First-principles data

r2SCAN+rVV10 run on Si(110) covered with hydrogen except at the reacting site, gain peak (mostly the Ge-H stretch of GeH bonded to Ge and two Si) in the infrared difference spectrum (after less before, reacting groups only, field normal to the surface, 20 cm-1 line width) of the step BH3(g) → BH2* + H* (at two bonded surface atoms (bare Ge and bare Ge)), 1.3 nm² surface cell (remark: the product may have lower forms) finished: harmonic frequency = 2062 cm⁻¹